First-principles data

formula	space group	functional	result
SnSc₃CN	P3̄m1, no. 164	r²SCAN	length of lattice vector a 3.298 Å; c 20.18 Å
Hf3Ni2Ge3	Cmcm	r²SCAN	length of lattice vector a 3.896 Å; lattice constant b 9.902 Å; c 13.17 Å